When SiF(CH<sub>3</sub>)<sub>3</sub> on Mo(110) is calculated with detailed balance with unit sticking on optB88-vdW//rev-vdW-DF2 (remark: the same calculation in rev-vdW-DF2 missed its lab check on binding energies), the log10 k<sub>des</sub>(200 °C) in s⁻¹ is 9.5, the log10 k<sub>des</sub>(300 °C) in s⁻¹ is 10.5 and the log10 k<sub>des</sub>(400 °C) in s⁻¹ is 11.2.